ωB97M-V//ωB97X-D3(BJ) run on electron attachment to an isolated SiF(NCO) molecule with dissociation into neutral SiF and the NCO⁻ anion (remark: not checked against measurements) finished: thermochemical threshold energy at 0 K = 1.49 eV
r²SCAN + Landauer transport run on Ta in the Σ = 5 (310) symmetric tilt boundary of fcc Rh, tilt axis [001], on Rh sites, solute coverage 4.38 atoms/nm² (remark: this method missed its lab check on pure metals' clean boundaries; may not be converged) finished: specific resistance added to the clean boundary's = 0.154 fΩ m², specific resistance = 0.679 fΩ m², mean electron reflection probability = 61.6 %, Landauer conductance per area = 0.9078 ×10¹⁵ S/m²
r²SCAN with half a core hole run on amorphous In2O3, O atom (neighbours In at 2.11 Å (which has 5 O), In at 2.15 Å (5 O), In at 2.27 Å (6 O), In at 2.36 Å (6 O)), defect-free, quenched sample 1, 1 eV broadening, energy scale calibrated to ZnO's measured peak (remark: not checked against measurements; a learned potential made the glass) finished: peak cross-section of the O K-edge absorption (1st of 3 peaks) = 1.06 Mb, peak cross-section of the O K-edge absorption (2nd of 3 peaks) = 1.04 Mb, peak cross-section of the O K-edge absorption (3rd of 3 peaks) = 0.48 Mb
ωB97M-V/SMD//B3LYP-D4 run on the aqueous cleavage of the Si-N bond of Si(NHSiH3)(OH)2-NHSiH3 (a cluster model of silicon nitride) by water, 3 further explicit waters, in pure water, associative path (remark: this method missed its lab check; ωB97M-V's Si-N barriers are far below those from measured etch rates) finished: Gibbs energy barrier at 25 °C (largest rise from the reactants or any minimum reached first) = 93.8 kJ/mol, log10 of the Eyring rate per bond in s⁻¹ (25 °C, in pure water) = -3.6
DD-PBE0 run on O-site N in amorphous In-Ga mixed oxide ([In]:[Ga] = 1:5), at an O site with original bond lengths of 1.87 and 1.94 Å (Ga–O) and 2.16 Å (In–O) (remark: a learned potential made the glass; not checked against measurements, and a related check on crystals missed; one site in one model) finished: reaction energy of filling the O vacancy (negative if favourable) (from ½N2, charge 0 when empty and -1 when filled, Fermi level at the conduction band minimum) = -1.56 eV, reaction energy of filling the O vacancy (negative if favourable) (from ½N2, charge +2 when empty and -1 when filled, Fermi level at the conduction band minimum) = -3.44 eV
DFT (LDA) run on single-layer WSe2 capped with one MoSSe layer (Se-Mo-S, S outermost) in AbA-CbC stacking order, anion positions in capital letters, lowest plane first, strained to remove the lattice mismatch (remark: not checked against measurements) finished: energy relative to AbA BaB stacking = 39.23 meV per unit cell, interlayer spacing between the facing atomic planes = 3.263 Å, electrostatic potential step (vacuum above minus below) = -740.5 mV, interlayer shear mode of rigid layers = 9.7 cm-1, interlayer breathing mode of rigid layers = 24.3 cm-1
r²SCAN+rVV10 run on NH3 on the bare TiN(100) surface, associative (non-dissociative) adsorption at 0.86 nm⁻² (remark: the program warned about an electronic state) finished: deformation energy of the surface = 0.07 eV, deformation energy of the adsorbate = 0.00 eV, interaction energy of the deformed adsorbate and surface = -1.01 eV, nonlocal dispersion term of the adsorption energy = -0.16 eV, zero-point energy change on adsorption = 0.09 eV, highest harmonic wavenumber of the adsorbate = 3571 cm-1
PBEsol ΔSCF on r²SCAN+rVV10 geometries run on RuAl(110) (clean surface), Si atom (in ClSi; bonded to Cl, and to 2 Ru and Al of the surface) of reacted SiCl2 (split into ClSi (on Al and Ru) and Cl (on Al and Ru)), coverage 1.00 × 10¹⁴ cm⁻² (remark: not checked against measurements; other products may be lower) finished: core-level Si 2p3/2 binding-energy shift (relative to Si bonded to 2 Cl in gaseous SiCl2, after adding the adsorbate-free surface's work function) = -4.65 eV
r²SCAN on r²SCAN+rVV10 geometries run on a free-standing (001) film of 4 cation layers cut from tetragonal (P42/nmc) ZrO2, indexed on a 3.6 × 3.6 × 5.2 Å cell, in-plane lattice relaxed, with areas as cut, bare (remark: not checked against measurements; the film left that phase as it relaxed, and what it became depends on the search) finished: excess energy per surface area (mean of both faces, relative to the crystal) = 0.939 J/m², energy relative to the bulk monoclinic (P21/c) phase = 458.3 meV per cation, magnitude of the difference between its faces' vacuum levels = 0.00 eV
r²SCAN+rVV10 run on P42/nmc-phase HfO2 whose cation sites are 12.5% Tm and whose O sites are 3.12% vacant, the vacancies compensating the dopant, σ = 0, single SQS configuration, Hf28Tm4O62 (remark: the tetragonal cell is distorted, and is tetragonal only on average; the cell is held, and may deform if free; the atoms moved further after the cell was relaxed, which leaves some stress; nearer to cubic than to tetragonal) finished: mean Born effective charge of Tm = 3.96 e, mean Born effective charge of Hf = 5.17 e, mean Born effective charge of O = -2.59 e
DD-RSH-CAM run on B-Ta2O5, Rh-on-Ta substitution finished: distance from the Rh atom to its nearest neighbour, O (charge +3) = 1.75 Å, displacement of the Rh atom from the lattice site (charge +3) = 0.19 Å, distance from the Rh atom to its nearest neighbour, O (charge +2) = 1.79 Å, displacement of the Rh atom from the lattice site (charge +2) = 0.23 Å, distance from the Rh atom to its nearest neighbour, O (charge +1) = 1.76 Å, displacement of the Rh atom from the lattice site (charge +1) = 0.18 Å
r²SCAN+rVV10 run on glassy HfO2, reaction Hf-O + CH3OH → Hf-OCH3 + H-O of one molecule with one Hf-O bond, a single bond of length 2.4 Å selected for low TS energy, target Hf bound to 6 O, departing O bound to 4 Hf at 88°, 122° and 132° from the bond (remark: not checked against measurements; a learned potential made the glass; other bonds change too; the search is unsure in glasses with a metal) finished: energy of the molecule beside the bond before it reacts (relative to the free gas and the empty glass) = -0.21 eV
rev-vdW-DF2 run on MoCl4* + SiI3* → MoCl3* + SiClI3* on tetragonal MoSi2(112) (Si termination) (remark: this method puts whole depositions too far uphill; an adsorbate has partly split) finished: reaction energy (each species adsorbed separately) = -1.77 eV
r²SCAN+rVV10//rev-vdW-DF2 run on HCl adsorbed on the Ir(111) surface precovered with 6.8 × 10^14 Cl atoms/cm², surface cell area 1.03 nm² (remark: the same calculation in rev-vdW-DF2 missed its lab check on clean surfaces; an adsorbed state may be short-lived) finished: adsorption energy (negative if bound) = -0.35 eV
rev-vdW-DF2 run on Ru(PF3)4* on Ru(0001) (remark: this method missed its lab check; some starts fell apart, so it may be short-lived) finished: formation energy (against Ru(s), HF(g), PH3(g) and H2(g)) = -9.45 eV
r²SCAN with HSE06 band edges run on zinc-blende Ge0.5Si0.5 [No. 216], Ni interstitial, chemical potentials referenced to the elemental phases (remark: a lower state may be missing; not checked against measurements) finished: formation energy with Fermi level in mid gap = 1.11 eV, most stable charge with Fermi level in mid gap = 0.00 e
B3LYP-D4/C-PCM with no outer waters run on [CoCl2(OH)(H2O)2]⁻ dissolved in water, trigonal bipyramidal, quartet finished: O-H bond length of the most positive H = 0.971 Å, zero-point energy = 163.4 kJ/mol, coordination number of Co = 5
transition-state theory on rev-vdW-DF2//r²SCAN+rVV10 run on bare W(110) slab, reaction Hf(OtBu)4 → C16H35HfO4* + H* (by C-H scission; Hf(OtBu)4 = tetrakis(tert-butoxo)hafnium) at a full inhibitor layer of 3-hexyne (bound by hexyne → C6H9* + ½ H2; 3.4 per nm²), lateral cell area 1.48 nm², under 10 Pa of gas (remark: not checked against measurements; assumes that the H is carried off; with estimated vibrations) finished: log10 of the net rate per site in s⁻¹, ignoring competing reactions (150 °C) = -31.1, log10 of the net rate per site in s⁻¹, ignoring competing reactions (250 °C) = -26.6, log10 of the net rate per site in s⁻¹, ignoring competing reactions (350 °C) = -23.5
r²SCAN+rVV10 run on hydrogen-passivated Si(100)-2×1 surface with a single H on every dimer atom, surface Si atom (bonded to 3 Si, and to Hf of the adsorbate; 0.1 Å above the adsorbate-free surface's top heavy atom) beside the adsorbed product of the step Si-H* + Hf(OMe)4 → Si-Hf(OMe)3* + MeOH, coverage 0.85 × 10¹⁴ cm⁻² (remark: the product may have lower forms) finished: shortest bond length Si-Si = 2.36 Å, longest bond length Si-Si = 2.42 Å, bond length Si-Hf (to the adsorbate) = 2.71 Å
DFT-PBEsol run on zinc blende AlN doped with 50% Cr on the cation sites, σ = 0, single SQS configuration, Al24Cr24N48 (remark: not checked against measurements; an electronic state is unsure; a structure has almost no gap, so the k-mesh may be too coarse; sensitive to the k-mesh or electronic state) finished: energy relative to the wurtzite phase = -81.1 meV per formula unit
r²SCAN + spin-orbit coupling + Boltzmann transport with a constant mean free path run on TaRhP [No. 62], geometry optimized at the r²SCAN level, axis convention b < a < c (remark: not checked against measurements) finished: transverse orbital magnetoresistance Δρ/ρ (averaged over three axes, with field times mean free path at 100 T nm) = 3.2 %, transverse orbital magnetoresistance Δρ/ρ (averaged over three axes, with field times mean free path at 1000 T nm) = 71 %, longitudinal orbital magnetoresistance Δρ/ρ (averaged over three axes, with field times mean free path at 100 T nm) = 1.5 %, longitudinal orbital magnetoresistance Δρ/ρ (averaged over three axes, with field times mean free path at 1000 T nm) = 29 %
HSE06-D3(BJ)//r²SCAN+rVV10 with a CCSD(T) cluster correction run on F-covered Ge(111), reaction H2(g) + F* → H* + HF(g) (exchange with a surface group; the two bonds swap partners) at a surface Ge atom, 1.25 nm² cell (remark: not checked against measurements) finished: adsorption energy before reaction (negative if bound) = -0.05 eV, reaction energy (from the separated reactants to the separated products) = -0.03 eV
r²SCAN-D4//ωB97X-D3(BJ) run on gaseous [GaF3]2, name: gallium trifluoride dimer (remark: this method's mean absolute error is over its lab check's limit) finished: vertical ionization energy = 13.13 eV
scalar-relativistic r²SCAN run on neutral Sn atom interacting with a neutral Hg atom in vacuum, lowest-energy electronic state found finished: highest occupied orbital energy (2.6 Å apart) = -4.41 eV
r²SCAN+rVV10 on rescaled PBEsol geometries run on Cu [No. 225], step edge parallel to [1-12] between (110) terraces, non-reconstructed (7 5 -1) vicinal slab, 1 ML step height, 6.2 Å terrace width (remark: rough, as it depends on the slab's thickness; such dipoles came out smaller than the few measured ones) finished: step dipole moment per period (positive if it lowers the work function) = 0.024 D
DFT-r2SCAN run on non-crystalline InGaZnO4, O atom (bonded to 1 In, 1 Ga and 2 Zn; 3.00 Å from the defect) at an O vacancy (charge 0; the missing O was bonded to 1 In, 2 Ga and 1 Zn; nearest metals In at 1.6 Å, Zn at 2.0 Å, Ga at 2.3 Å, Ga at 2.5 Å and Ga at 2.8 Å) (remark: not checked against measurements; a learned potential made the glass; with the core hole its sign may differ) finished: initial-state O 1s binding-energy shift (relative to its element's mean in the defect-free film) = 0.71 eV, initial-state O 1s binding-energy shift (relative to the same atom without the defect) = 0.12 eV
DFT-PBEsol run on Al self-diffusion along the coherent interface of Al(111) with Ti-terminated TiN(111), periodic interface cell with 1:1 surface cells, 0° between the lattices, TiN strain -5.6% × -5.6% (remark: the same calculation in r2SCAN missed its lab check; an idealized interface) finished: migration barrier of the Al vacancy (along [-101]) = 0.63 eV, migration barrier of the Al vacancy (along [1-21]) = 0.63 eV
DFT (LDA) run on monoclinic (P21/c) HfO2 with Si on 6.25% of the cation sites and uncompensated vacancies on 1.56% of the O sites, stress-free, one quasi-random Hf30Si2O63 cell (remark: not checked against measurements) finished: shortest edge of the pseudocubic cell = 5.049 Å, middle edge of the pseudocubic cell = 5.060 Å, longest edge of the pseudocubic cell = 5.254 Å
harmonic transition-state theory on optB88-vdW//rev-vdW-DF2 run on the reaction Hf(NH2)Cl2* → HfCl2* + NH2* on Hf/N-terminated HfN(100) (remark: the same calculation in rev-vdW-DF2 missed its lab check on barriers) finished: log10 of the forward rate constant in s⁻¹ (200 °C) = 3.5, log10 of the forward rate constant in s⁻¹ (300 °C) = 5.2, log10 of the forward rate constant in s⁻¹ (400 °C) = 6.3
DFT-HSE06 run on a-SiO2/a-InGaZnO4 stack, O atom (bonded to 2 Ga at 1.84 to 1.85 Å and 1 In at 2.37 Å; 1.9 Å from the defect's centre; 3.8 Å into the amorphous InGaZnO4 from the interface) at a Ga vacancy with added H (charge 0; 2.8 Å into the amorphous InGaZnO4 from the interface) in a stack (remark: one small model of the interface; includes a wider rearrangement of the stack) finished: intrinsic-atomic-orbital (IAO) charge of O (ground state) = -0.81 e
transition-state theory on ωB97M-V run on the gas-phase reaction Zr(OMe)3(OiPr) → ZrH(OMe)3 + Me2CO (remark: not checked against measurements; the saddle lies below the separated products) finished: log10 of the high-pressure rate constant in s⁻¹ (200 °C) = -7.4, log10 of the high-pressure rate constant in s⁻¹ (300 °C) = -3.8, log10 of the high-pressure rate constant in s⁻¹ (400 °C) = -1.3
DFT-PBEsol run on SrTiO3 (perovskite, 4 f.u.) with 1 Bi-for-Sr and 1 Li-for-Sr substitutions, stress-free Pm cell, most stable ordering found, pseudocubic frame with a ≤ b ≤ c, single-domain state at 0 K, strain held fixed (remark: the same calculation in r2SCAN+rVV10 missed its lab check; the cell is polar, so this may be a frozen ferroelectric's response; omits the quantum motion that keeps real SrTiO3 non-polar) finished: permittivity between fields of ±1 MV/cm (along b) = 93.0, polarization induced by 1 MV/cm (along b) = 8.15 μC/cm², energy density stored at 1 MV/cm (along b) = 4.07 J/cm³